DFT results

| formula | system | method | remark | barrier of the easiest single hop [eV] | solution energy at the easiest hop's saddle (against bulk K) [eV] |
|---|---|---|---|---|---|
| single interstitial K atom in a-TiB₂ | relaxed from the largest voids, mean over sites | DFT (r2SCAN) | this method missed its lab check; a learned potential made the glass; single hops understate the barrier to diffusion | 3.78 | 7.78 |